Calculated properties

Calculations on C7H8AgN3O4 in P-1 with r²SCAN+rVV10 yield a calculated smallest direct gap of 1.66 eV.